First-principles data

WC run on ThCr2Si2-type BaRu2As2, (101) facet, t_film = 11.8 Å finished: density of states within about 0.2 eV of the Fermi level = 0.658 states/eV per atom
PBEsol run on VNiGe (No. 11), (010) facet, t_film = 8.1 Å finished: density of states within about 0.2 eV of the Fermi level = 0.886 states/eV per atom
HSE06 run on Y3Cu4Zn2 (No. 12), (110) facet, t_film = 15.5 Å finished: density of states within about 0.2 eV of the Fermi level = 0.632 states/eV per atom
HSE06 run on RhPt5Pd4 (P4/mmm), (110) surface, 5.8 Å film finished: density of states within about 0.2 eV of the Fermi level = 1.019 states/eV per atom